{"compound": "Ta2NbWAl12", "space_group": "Pmmm, no. 47", "system": "Ge incorporated on the Al sublattice (site 1 of 6), site fraction 1/24", "method": "GGA-PBE", "remark": "doubtful: it includes the strain energy of another functional's geometry", "substitution energy E_sub [eV]": 0.88}
{"compound": "2H-TaS2", "space_group": "P63/mmc", "system": "Se substituting for S, 1 in 16", "method": "PBE+D3(BJ)", "substitution energy E_sub [eV]": 0.54}